First-principles data

[DFT (PBEsol)] diffusion of the interstitial B along the (101)[010] symmetric tilt grain boundary in θ-CuAl2 (remark: not checked against measurements; a lower structure of the clean boundary exists): defect formation energy at the boundary minus that of the same defect in bulk CuAl₂ = -0.38 eV